First-principles data

compound	space group	case	functional	remark	result
RbAlP	C2/m, no. 12	-	r2SCAN	-	mean distance from the Al site to its 4 nearest neighbours 2.564 Å
YHf2Al4	I4/mmm, no. 139	-	SOGGA	-	density of states within about 0.2 eV of the Fermi level 0.798 states/eV per atom
trirutile Ta2VO6	-	-	r2SCAN	not the ground state	net moment 0.33 μB per atom
Mn5Ga2Al	I4/mmm, no. 139	-	HSE06	not the ground state	density of states within about 0.2 eV of the Fermi level 0.433 states/eV per atom; spin polarisation near the Fermi level -34.98 %; largest spin moment on one atom 3.459 μB
MgTiTe2	P63/mmc	-	r2SCAN	-	density 5.681 g/cm³; mean distance to the nearest neighbour 2.873 Å; lattice constant a 3.978 Å; lattice constant c 13.96 Å; mean distance from the Ti site to its 6 nearest neighbours 2.862 Å
HgScAu	P63/mmc, no. 194	-	r2SCAN	-	volume 19.8 Å³ per atom
Fe5RhPt2	I4/mmm, no. 139	-	MACE-MPA-0 (machine-learned potential)	-	bulk modulus 204 GPa
ZrSn3Se8	-	sheet	r2SCAN	-	electron affinity 5.83 eV